Calculated properties

With GGA-PBEsol, we obtain for AgCa4Pt3 in R-3m, #166 a near-Fermi-level density of states (DOS, window half-width ≈ 0.4 eV) of 0.323 states/eV per atom.

With r2SCAN meta-GGA, we obtain for a CN2Nb2Ti(110) slab in I4/mmm, #139 (8.7 Å film) a mean nearest-neighbour distance of 2.126 angstrom, a film thickness t from the outermost nuclear positions of 6.802 angstrom and a minimum atomic pair distance r_min of 2.094 angstrom.

With r2SCAN meta-GGA, we obtain for an AlBNb4(101) slab in P4/mcc, #124 (3.9 Å film) a near-Fermi-level density of states (DOS, window half-width ≈ 0.2 eV) of 0.720 states/eV per atom.

With r2SCAN meta-GGA, we obtain for a neutral yttrium vacancy (V_{Y}) in AlCo3Ge4Y2 in P-4m2, #115 (30-atom cell, from the pure elements) (remark: doubtful: it includes the strain energy of another functional's geometry) a formation energy of 4.4 eV.